{"compound": "Ge(111) surface with H termination", "system": "reaction BCl3(g) + H* → BCl2* + HCl(g) (exchange with a surface group; the two bonds swap partners) at a surface Ge atom, lateral cell area of 1.25 nm²", "method": "transition-state theory on r²SCAN+rVV10", "remark": "not checked against measurements", "base-10 logarithm of the per-site rate (s⁻¹, per free site) of barrier crossing from the gas at 1 Torr and 300 °C": -8.0, "base-10 logarithm of the per-site rate (s⁻¹, per free site) of barrier crossing from the gas at 1 Torr and 400 °C": -6.5, "base-10 logarithm of the per-site rate (s⁻¹, per free site) of barrier crossing from the gas at 1 Torr and 500 °C": -5.3, "log10 of the rate constant in s⁻¹ from the adsorbed state at 300 °C": 1.4, "log10 of the rate constant in s⁻¹ from the adsorbed state at 400 °C": 3.1, "log10 of the rate constant in s⁻¹ from the adsorbed state at 500 °C": 4.4}